[r2SCAN] sample 2 of the contact of amorphous Co0.50Si0.50 on silicon with Si replaced by P at plane 2, site 2 (4 Si neighbours): excess volume introduced by the dopant = -0.382 Å3, residual energy E_res after removing the dopant = -6e-05 eV, absolute residual volume change after dopant removal = 0.029 Å3
[r2SCAN] (20-23) Ru GB with O solute in interstitial void 1: GB excess volume = 0.412 Å, area-specific resistance (ASR) = 0.741 fΩ m²
[HSE06+SOC] substitutional Ga on Ge site 5 of plane 3, with 2 Ge and 2 Si nearest neighbors, in wide sample 7 of an amorphous Ti0.50(Si,Ge)0.50 contact to Si0.5Ge0.5: segregation energy relative to the bulk = -0.37 eV, electron barrier height shift = 0.224 eV
[r2SCAN] Sb for Si in plane 1 (site 1, with 4 Si as neighbours) at a contact of amorphous Ni0.50Si0.50 on Si, sample 3: excess volume introduced by the dopant = 7.60 Å3, residual energy E_res after removing the dopant = 0.00085 eV, absolute residual volume change after dopant removal = 0.24 Å3